Within RPBE-D3//r²SCAN+rVV10, SiH2(NHtBu)2 adsorbed on bare wurtzite ZnO(10-10) (adsorbed as the whole molecule, 0.54 per square nanometre) (remark: not checked against measurements; at best metastable, as a reacted form is lower in r2SCAN+rVV10) is found to have an adsorption energy E_ads (negative = exothermic) of -3.08 eV.
CH3 on the Ru(0001) surface at a trimethylenemethane precoverage of 2.9 nm⁻² (1.02 nm² cell, tmm: trimethylenemethane) was studied in rev-vdW-DF2 (remark: this method missed its lab check on clean surfaces), where its E_ads (negative if bound) equals -1.84 eV and its ΔΔE_ads vs. clean surface (positive = weaker binding) equals 0.64 eV.
Within rev-vdW-DF2, HCOOH adsorbate on the clean (111) surface of aluminum (adsorbed as the whole molecule, 0.91 per square nanometre) (remark: the same calculation in r2SCAN+rVV10 missed its lab check) is found to have an adsorption energy E_ads (negative = exothermic) of -0.95 eV.
Within r²SCAN+rVV10//rev-vdW-DF2, SiH2I2(ads) on Si-terminated t-WSi2(112) (Br precoverage = 6.4 nm⁻²) (1.24 nm² surface supercell) (remark: the same calculation in rev-vdW-DF2 missed its lab check on clean surfaces; the surface itself rearranges; the layer has a lower arrangement that the search missed) is found to have an E_ads (negative if bound) of -0.50 eV and a ΔΔE_ads vs. clean surface (positive = weaker binding) of 0.16 eV.
Within rev-vdW-DF2, SiH3OCH(CH3)2(ads) on the mixed Si–Ti termination of C54-TiSi2(131) (unit cell edges a < b < c) (remark: this method missed its lab check; some starts fell apart, so it may be short-lived) is found to have an E_ads (negative if bound) of -1.92 eV and a formation energy ΔEf with respect to gaseous CH4, H2O, SiH4 and H2 of -0.48 eV.
Within optB88-vdW//rev-vdW-DF2, Rh(hfac)(CO)2 adsorbed on Rh(111) precovered with 7.6 O per nm² (1.57 nm² cell, hfac: hexafluoroacetylacetonate) (remark: the same calculation in rev-vdW-DF2 missed its lab check on clean surfaces; the layer rearranges into a higher form than its reference, and a lower one may exist; the layer has a lower arrangement that the search missed; the search may have missed a lower arrangement of the layer) is found to have an E_ads (negative if bound) of -2.07 eV and a ΔΔE_ads vs. clean surface (positive = weaker binding) of 1.34 eV.
Within rev-vdW-DF2//r²SCAN+rVV10, WCl5 adsorbate on bixbyite In2O3(111) bearing 3.4 bridging F per nm² from fluorination (adsorbed as the whole molecule, 0.56 per square nanometre) (remark: not checked against measurements; partly dissociated, with a bond stretched by over 18%; the gap nearly closes, so it's sensitive to the cell and method; a bond of the surface opens) is found to have an adsorption energy E_ads (negative = exothermic) of -2.76 eV.
AlCl3 adsorbed on Al/Co-terminated CoAl(110) precovered with 3.3 PF3 per nm² (0.91 nm² cell) was studied in r²SCAN+rVV10//rev-vdW-DF2 (remark: the same calculation in rev-vdW-DF2 missed its lab check on clean surfaces; the slab's lower magnetic state isn't used), where its E_ads (negative if bound) equals -2.31 eV.
IrF6 adsorbed on Ir(211) with an O precoverage of 7.3 nm⁻² (1.09 nm² surface supercell) was studied in RPBE//rev-vdW-DF2 (remark: the same calculation in rev-vdW-DF2 missed its lab check on clean surfaces; the layer rearranges into a higher form than its reference, and a lower one may exist), where its E_ads (negative if bound) equals 0.03 eV.
the N2O + chlorinated monoclinic HfO2(-111) system with 2.3 terminal and 6.9 bridging Cl per nm² (adsorbed as the whole molecule, 0.76 per square nanometre) was studied in r²SCAN+rVV10 (remark: not checked against measurements), where its adsorption energy E_ads (negative = exothermic) equals -0.23 eV.
WF6 adsorbed on α-cristobalite SiO2(101) with 4.9 NH2 per nm² (coverage 0.61 per nm², intact) was studied in RPBE-D3//r²SCAN+rVV10 (remark: not checked against measurements; the surface is metastable, as it has a lower form), where its adsorption energy E_ads (negative = exothermic) equals -0.58 eV.
Within r²SCAN+rVV10//rev-vdW-DF2, Si3H8 coadsorbed with a pre-existing acetylacetonate adlayer (2.6 acac per nm²) on a Co/Si-terminated CoSi(100) slab (1.56 nm² cell, acac: acetylacetonate) (remark: the same calculation in rev-vdW-DF2 missed its lab check on clean surfaces; an adsorbate has partly split; it may split as it lands; the slab's lower magnetic state isn't used) is found to have an E_ads (negative if bound) of -1.93 eV.
Cl2 adsorbed on fluorinated rutile TiO2(110), with 5.2 terminal F and 5.2 bridging F per nm² (coverage 0.87 per nm², intact) was studied in HSE06-D3//r²SCAN+rVV10 (remark: not checked against measurements; depends on the slab's thickness; the surface is metastable, as it has a lower form), where its adsorption energy E_ads (negative = exothermic) equals -0.31 eV.
Within RPBE-D3//r²SCAN+rVV10, Ta(NtBu)(NEt2)3 adsorbed on bare β-Si3N4(0001) (adsorbed as the whole molecule, 0.67 per square nanometre) (remark: not checked against measurements; the surface is metastable, as it has a lower form) is found to have an adsorption energy E_ads (negative = exothermic) of -3.58 eV.
Within HSE06-D3//r²SCAN+rVV10, NF3 adsorbed on Si(110), with one H on each top Si atom (coverage 0.80 per nm², intact) (remark: not checked against measurements; at best metastable, as a reacted form is lower in r2SCAN+rVV10) is found to have an adsorption energy E_ads (negative = exothermic) of -0.11 eV.
acetylacetone (enol) adsorbed on fluorinated α-Al2O3(0001), with 5.1 terminal F and 5.1 bridging F per nm² (adsorbed as the whole molecule, 0.73 per square nanometre) was studied in RPBE-D3//r²SCAN+rVV10 (remark: not checked against measurements; a bond of the surface opens), where its adsorption energy E_ads (negative = exothermic) equals -1.26 eV.
InMe3 adsorbed on Ge(100)-(2×1), with one SH and one H on each dimer, and every SH on the same side of the row (adsorbed as the whole molecule, 0.78 per square nanometre) was studied in HSE06-D3//r²SCAN+rVV10 (remark: not checked against measurements; at best metastable, as a reacted form is lower in r2SCAN+rVV10), where its adsorption energy E_ads (negative = exothermic) equals -0.80 eV.
(CH3)2NNH2* on Mo(110) with C5H5 preadsorbed at 2.3 nm⁻² (1.75 nm² surface supercell) was studied in rev-vdW-DF2 (remark: this method missed its lab check on clean surfaces), where its E_ads (negative if bound) equals -1.11 eV.
pyridine adsorbed on bare 4H-SiC(11-20) (adsorbed as the whole molecule, 0.93 per square nanometre) was studied in r²SCAN+rVV10 (remark: this method missed its lab check), where its adsorption energy E_ads (negative = exothermic) equals -3.72 eV.
pyridine adsorbed on AlN(0001), with OH on three in four of the top Al atoms and H2O on the rest (coverage 1.00 per nm², intact) was studied in ωB97M-V//r²SCAN+rVV10 (remark: not checked against measurements; the slab has an unscreened polarization field; the surface is metastable, as it has a lower form), where its adsorption energy E_ads (negative = exothermic) equals -0.55 eV.
RuCp2 adsorbed on fluorinated bixbyite Y2O3(111), with 9.3 F per nm² (adsorbed as the whole molecule, 0.52 per square nanometre) was studied in ωB97M-V//r²SCAN+rVV10 (remark: not checked against measurements; one of several forms of this termination), where its adsorption energy E_ads (negative = exothermic) equals -0.64 eV.
Within optB88-vdW//rev-vdW-DF2, AlH3(N(CH3)3) adsorbed on Al/Ni-terminated NiAl(110) precovered with 2.4 dmap per nm² (1.64 nm² cell, dmap: 1-dimethylamino-2-propoxide) (remark: the same calculation in rev-vdW-DF2 missed its lab check on clean surfaces; the layer has a lower arrangement that the search missed) is found to have an E_ads (negative if bound) of -1.78 eV.
Within HSE06-D3//r²SCAN+rVV10, aniline adsorbed on GaN(10-10), with one NH2 on each top Ga and one H on each top N (adsorbed as the whole molecule, 1.01 per square nanometre) (remark: not checked against measurements) is found to have an adsorption energy E_ads (negative = exothermic) of -0.78 eV.
Within rev-vdW-DF2, SiHCl3 adsorbed at 1.3 iPr-amd nm⁻² precoverage on the Si-terminated CoSi2(111) surface (1.49 nm² cell, iPr-amd: N,N'-diisopropylacetamidinate) (remark: this method missed its lab check on clean surfaces) is found to have an E_ads (negative if bound) of -0.42 eV.
Within rev-vdW-DF2, Ni(dmap)2 adsorbed on Ni/Si-terminated NiSi(111) precovered with 3.9 CH3 per nm² (1.54 nm² cell, dmap: 1-dimethylamino-2-propoxide) (remark: this method missed its lab check on clean surfaces; a bond is so stretched that an adsorbate may be little more than its pieces) is found to have an E_ads (negative if bound) of -2.64 eV.
atomic I on Si-terminated PtSi(011) (b < a < c setting) with 17.7 Pt per nm² preadsorbed (1.58 nm² surface supercell) was studied in RPBE//rev-vdW-DF2 (remark: the same calculation in rev-vdW-DF2 missed its lab check on clean surfaces), where its E_ads (negative if bound) equals -2.23 eV and its ΔΔE_ads vs. clean surface (positive = weaker binding) equals 0.09 eV.